Computed values

At the one-shot HSE06 on r2SCAN+rVV10 orbitals and geometries level, a freestanding (100)-oriented tetragonal Hf0.5Zr0.5O2 (P42/nmc) thin film with a thickness of 10 cation layers (indices defined for lattice constants 3.6, 3.6, 5.2 Å, hafnium and zirconium occupying alternate planes, nothing adsorbed) (remark: not checked against measurements) shows an energy of the crystal that it was cut from relative to the bulk monoclinic (P21/c) phase of 125.5 meV per cation.

At the PBEsol on r2SCAN+rVV10 geometries level, a freestanding (101)-oriented tetragonal HfO2 (P42/nmc) thin film with a thickness of 5 cation layers (each surface loses 2 O per 45 Å² cell and gains 2 F per O lost, hkl referred to a 3.6 × 3.6 × 5.2 Å cell) (remark: not checked against measurements) shows an energy of the crystal that it was cut from relative to the bulk monoclinic (P21/c) phase of 134.8 meV per cation.

According to one-shot HSE06 on r2SCAN+rVV10 orbitals and geometries, a free-standing (112) film of 8 cation layers cut from tetragonal (P42/nmc) ZrO2 (indexed on a 3.6 × 3.6 × 5.2 Å cell, with 3 NH3 taken up on each face per 37 Å² cell) (remark: not checked against measurements) has an energy of the crystal that it was cut from relative to the bulk monoclinic (P21/c) phase of 96.6 meV per cation.